Q: What does r²SCAN give for Gd substituting for Y in Y2ScGa2 (P4/mbm) (1 in 12)?
A: The substitution energy is 0.2 eV.